Q: What does rev-vdW-DF2 give for ZnAl2GeO6 [No. 164] (cell parameters taken from ZnGa2GeO6)?
A: The single-crystal elastic constant C44 is 25.64 GPa, the ν_VRH is 0.214, the longitudinal sound speed in the polycrystalline material is 5.183 km s⁻¹, the transverse sound velocity v_t of the polycrystalline aggregate is 3.127 km s⁻¹ and the Debye temperature Θ_D from the average sound velocity is 458.3 K.